Calculated properties

We ran optB88-vdW on Ni3CdGe4O8 (Pm) (remark: not the ground state; doubtful: it includes the strain energy of another functional's geometry) and found that its E_form is -1.0 eV atom⁻¹.